1. gas-phase dissociation S(NEt2)2⁻ (in loosely held pieces) → S(NEt2)⁻ + NEt2: ωB97M-V//ωB97X-D3(BJ) (remark: not checked against measurements; the ion is at best metastable) dissociation energy (T = 0 K) 0.40 eV
2. gas-phase dissociation MnCp(CO)2(CNMe)⁺ → MnCp(CO)2⁺ + CNMe, CNMe: methyl isocyanide: ωB97M-V//ωB97X-D3(BJ) (remark: not checked against measurements; far from the other functionals; the double hybrid and the other functionals disagree; a ground state's spin is unsure) dissociation energy (T = 0 K) 1.97 eV